First-principles data

monoclinic HfO2 (P21/c), H_i–F_i center, net magnetization 1 μB (q = -1), 0 μB (q = -2), metastable geometry for q = -1 by DFT-HSE06 (remark: one charge is never the lowest (negative U); the pair isn't bound at some charges; such energies were too low in their lab check) => vertical emission energy if radiative (electron capture at charge -1) 0.84 eV, vertical photoionization energy (electron release from charge -2) 4.57 eV
hafnon (HfSiO4), La_i defect, at the lowest point of the migration energy curve by DFT-HSE06 (remark: not checked against measurements) => relaxation volume (charge +3, Fermi level at the valence band top) 23.9 Å³, relaxation volume (charge +3, Fermi level at the conduction band bottom) 35.7 Å³
amorphous SiO2 after drying, with 1.4 free OH/nm² and exposed, strained Si centers, F atom (bonded to Hf, and to Si of the surface) of intact adsorbed HfF4, adsorbate coverage of 0.69 per nm² by r2SCAN+rVV10 (remark: one small patch, and a learned potential made the glass; the surface is metastable, as it has a lower form; partly dissociated, with a bond stretched by over 18%; at best metastable, as a reacted form is lower) => bond length F-Hf 2.33 Å, bond length F-Si (to the surface) 1.67 Å, height above the adsorbate-free surface's top heavy atom -0.1 Å
SiCl2F* -> SiCl2* + F* on PtSi(011) with Si termination, in the b < a < c setting by harmonic transition-state theory on RPBE//rev-vdW-DF2 => log10 of the forward rate constant in s⁻¹ (200 °C) 2.8, log10 of the forward rate constant in s⁻¹ (300 °C) 4.5, log10 of the forward rate constant in s⁻¹ (400 °C) 5.7, log10 of the backward rate constant in s⁻¹ (300 °C, per site at unit coverages) 3.8
TaC (Fm-3m), W migration by the vacancy mechanism, on Ta's site, paired with a vacancy of Ta by PBEsol on r2SCAN geometries (remark: not checked against measurements) => solute-vacancy binding energy (positive if they attract) 0.13 eV
amorphous HfAl2O5, reaction Al-O + H2O → Al-OH + H-O of one molecule with one Al-O bond, at one 1.71 Å bond picked for a low transition state, with the attacked Al bonded to 4 O, and the leaving O to 2 Al and 1 Hf at angles of 123° and 128° to the bond by r2SCAN on r2SCAN+rVV10 geometries (remark: the same calculation in r2SCAN+rVV10 missed its lab check on reaction energies; a learned potential made the glass; other bonds change too; the search is unsure in glasses with a metal; the attacked bond doesn't fully break) => reaction energy (from the free gas and the empty glass, negative if favourable) 0.23 eV
C (Fd-3m), under uniaxial tension along [210], all other stress components relaxed by RPBE (remark: not checked against measurements; in r2SCAN an instability sets in before the peak) => engineering tensile strain at the peak stress 22.5 %
wurtzite Al0.67Sc0.33N alloyed with La at 16.7% of the cation sites, (0001) film, +2% biaxial strain, one Al24Sc16La8N48 SQS, single-domain by r2SCAN+rVV10 => clamped-ion piezoelectric constant e33 -0.49 C/m², internal-strain part of the piezoelectric constant e33 2.95 C/m², clamped-ion elastic constant C33 313 GPa
wurtzite AlN (11-20) slab model (space group P63mc, 10 cation layers, no substrate), biaxially strained by +2%, no adsorbates by r2SCAN+rVV10 (remark: not checked against measurements) => mean cation Bader charge in cation layer 1 (counted from the surface, mean of both faces) 2.35 e, mean cation Bader charge in cation layer 2 (counted from the surface, mean of both faces) 2.41 e, mean cation Bader charge in cation layer 3 (counted from the surface, mean of both faces) 2.41 e, mean cation Bader charge in cation layer 4 (counted from the surface, mean of both faces) 2.41 e, mean cation Bader charge in cation layer 5 (counted from the surface, mean of both faces) 2.41 e
gas-phase reaction Rh(EtCp)(chd) + NH3 → Rh(NH2)(chd) + EtCpH, chd: 1,3-cyclohexadiene by ωB97M(2)//PBE0-D3(BJ) (remark: not checked against measurements; the saddle lies below the separated products; the barrier from the reactants' complex may be much higher) => activation enthalpy at 298 K (one step, from separated reactants) 177.4 kJ/mol
a-In–Ga–Zn–O with cation ratio In:Ga:Zn = 1:3:6, In atom (bonded to 5 O; 3.33 Å from the defect) (the lower in coupling of 2 such) at an O vacancy holding one H (charge -1; as H on metal; the missing O was bonded to 2 In, 1 Ga and 1 Zn; nearest metals In at 2.0 Å, Zn at 2.0 Å, Ga at 2.5 Å, In at 2.6 Å and Zn at 3.1 Å) by LAK on r2SCAN geometries (remark: such values missed their lab check, which had only other elements; a learned potential made the glass; the structure isn't a minimum in HSE06; metals trap two of the electrons, and in HSE06 such forms are almost never as stable as charge +1; includes a lasting rearrangement of the glass; the sign means little, as η is near 1) => quadrupole coupling C_Q of ¹¹⁵In -205 MHz
O interstitial in amorphous In-Ga-Zn-O (In:Ga:Zn = 3:1:2), site with a peroxide configuration at q = 0, O–Zn = 2.16 Å and O–In = 2.21, 2.40 Å on one O, O–In = 2.12, 2.25 Å on the other by HISS (remark: a learned potential made the glass; not checked against measurements, and a related check on crystals missed; one site in one model; includes a lasting rearrangement of the glass) => transition level below conduction band (0/-2) 1.35 eV, transition level above valence band (0/-2) 1.83 eV